Simulation summary

Ag5Ba2CeS6 in C2/m, No. 12
functional: r²SCAN
E$_{form}$: -1.25 eV/atom